Simulation summary

Calculations on AuRu<sub>2</sub>Sc<sub>3</sub> (#123) with r2SCAN+SOC yield an electronic DOS in a window of about ±0.4 eV centered on the Fermi energy of 0.389 states/eV per atom.